Computed values

* NbFe2Ni8Ga5 (P4/mmm): r2SCAN meta-GGA D_calc 8.75 g/cm^3, energy relative to competing phases 62 meV per atom, E_coh 4.47 eV/atom, DOS at EF 0.53 per eV per atom